crystal & case & functional & remark & result \\
\hline
tetragonal polymorph of HfO$_2$ (P42/nmc) with 25% of its cations replaced by Zr so that one cation plane normal to the polar phase's a axis is filled before the adjacent one is started & no external stress, supercell composition Hf$_{24}$Zr$_8$O$_{64}$ & r2SCAN+rVV10 & - & effective coordination number of Zr 6.6; mean bond length of Zr 2.149 Å; effective coordination number of Hf 6.6; mean bond length of Hf 2.142 Å; effective coordination number of O 3.3; mean bond length of O 2.144 Å \\
tetragonal (P42/nmc) HfO2 with Zr on 25% of the cation sites & stress-free, one quasi-random Hf24Zr8O64 cell & r2SCAN+rVV10 & - & effective coordination number of Zr 6.7; mean bond length of Zr 2.153 Å; effective coordination number of Hf 6.6; mean bond length of Hf 2.141 Å; effective coordination number of O 3.3; mean bond length of O 2.144 Å \\
a (100) superlattice of rutile TiO2 and ZrO2 & 2 and 2 cation planes in turn, stress-free, space group Pc & r2SCAN+rVV10 & not checked against measurements & effective coordination number of Zr 6; largest displacement of Zr from its ideal site 0.09 Å; largest displacement of O from its ideal site 0.14 Å \\
polar orthorhombic (Pca21) ZrO2 with N on 1.56% of the anion sites and F on 1.56% of the anion sites & no external stress, supercell composition Zr$_{32}$O$_{62}$NF & r2SCAN+rVV10 & - & effective coordination number of Zr 6.7; mean bond length of Zr 2.148 Å; effective coordination number of O 3.4; mean bond length of O 2.146 Å; effective coordination number of N 3.9; mean bond length of N 2.120 Å \\
P21/c phase of ZrO$_2$ & coherent with the (011) plane of the polar phase at +1% biaxial strain, in its own most stable orientation & r2SCAN+rVV10 & - & effective coordination number of Zr 6.4; mean bond length of Zr 2.132 Å; effective coordination number of O 3.3; mean bond length of O 2.131 Å \\
anatase TiO$_2$ with 1 Ti replaced by Zr in a supercell of 16 formula units & unstressed P$\bar{4}$m2 structure & r2SCAN+rVV10 & not checked against measurements & effective coordination number of Zr 5.9; largest displacement of Zr from its ideal site 0.00 Å; largest displacement of O from its ideal site 0.12 Å \\
a (110) superlattice of perovskite SrTiO3 and SrZrO3 & 1 and 1 cation planes in turn, stress-free, space group P21 & r2SCAN+rVV10 & not checked against measurements & effective coordination number of Zr 6; largest displacement of Zr from its ideal site 0.04 Å; mean bond length of Ti 1.932 Å; shortest bond of Ti 1.815 Å; effective coordination number of Ti 5.2; largest displacement of Ti from its ideal site 0.20 Å \\
CaZrO$_3$ perovskite & Pnma (No. 62), relaxed to zero stress & r2SCAN+rVV10 & not checked against measurements & effective coordination number of Zr 6; largest displacement of Zr from its ideal site 0.00 Å; largest displacement of O from its ideal site 0.65 Å \\
RP-type layered perovskite Ba$_3$Zr$_2$O$_7$ & (001) film at +2% biaxial strain, space group Cmcm & r2SCAN+rVV10 & not checked against measurements & effective coordination number of Zr 6; largest displacement of Zr from its ideal site 0.04 Å; largest displacement of O from its ideal site 0.08 Å \\
BaZrO$_3$ perovskite & (110) film at +2% biaxial strain, space group Ibam & r2SCAN+rVV10 & not checked against measurements & effective coordination number of Zr 6; largest displacement of Zr from its ideal site 0.00 Å; largest displacement of O from its ideal site 0.10 Å \\
N-doped tetragonal (P42/nmc) ZrO$_2$ with N on 3.12% of anion sites and charge-compensating O vacancies on 1.56% of O sites & lattice-matched to the (001) plane of the polar phase at +2% biaxial strain, in its own lowest-energy orientation, Zr$_{32}$O$_{61}$N$_2$ supercell & r2SCAN+rVV10 & the tetragonal cell is distorted, and is tetragonal only on average & effective coordination number of Zr 6.4; mean bond length of Zr 2.135 Å; effective coordination number of O 3.3; mean bond length of O 2.137 Å; effective coordination number of N 3.5; mean bond length of N 2.124 Å \\